First-principles data

Ti$_4$ZnInN$_2$ [P-6m2], -1% uniaxial strain along [1-100] | DFT-r2SCAN | volume 13.6 Å³ per atom